The vacancy-type Frank partial dislocation in gallium monophosphide (GaP) (F-43m, cubic) (Burgers vector 1/3⟨111⟩, line along ⟨110⟩, fault plane (111), core structure: 5/7 ring, with every atom fourfold, dipole array with cores 16 Å apart) was studied in DFT (r2SCAN) (remark: not checked against measurements; the cell has little or no gap, so it may not be converged), where its length of the shortest gallium-phosphorus bond at the Ga core equals 2.28 angstrom, its maximum Ga–P bond length at the Ga core equals 2.59 angstrom, its length of the shortest gallium-gallium bond at the Ga core equals 2.50 angstrom and its d<sub>max</sub>(Ga–Ga) at the Ga core equals 2.58 angstrom.